| compound | case | functional | remark | result |
|---|---|---|---|---|
| freestanding AlN thin film with (0001) orientation and 6 cation layers derived from the wurtzite structure (P63mc) | 2×2 slab, positive and negative faces covered with OH⁻ and H⁺, respectively, at 1 per 33 Å² each | r²SCAN+rVV10 | not checked against measurements; it may have no barrier to the lower form; only metastable | average bond length d_avg of N coordinated to 4 metal atoms at the surface with positive polarization charge 1.91 Å; average q_Bader of N bound to 4 cations (P+ face) -2.42 e; average M–(μ_3-NH) bond length at the P+ surface 2.01 Å; average net Bader charge of 3-fold cation-coordinated NH at the positive polar surface -1.62 e |
| freestanding GaN thin film with (0001) orientation and 6 cation layers derived from the wurtzite structure (P63mc) | 2×2 slab model with a 35 Å² cross section, F⁻/H⁺ added to the positive/negative side, 2 per side | r²SCAN+rVV10 | not checked against measurements | average bond length d_avg of N coordinated to 4 metal atoms at the surface with positive polarization charge 1.93 Å; average q_Bader of N bound to 4 cations (P+ face) -1.60 e |